Computed values

Compound  Symmetry  System  Functional  Remark  Resonant phonon-scattering frequency [THz]
3C-silicon carbide  F4̄3m  germanium on the carbon site (Ge_C), defect charge +2, spin magnetic moment 2 μ_B  r²SCAN + T-matrix  not checked against measurements; the defect's scattering is probably a little low; a weak resonance can come from the cell's size; leaves out scattering by the defect's spin or reorientation; rough, as its electronic state depends on the k-points  4.6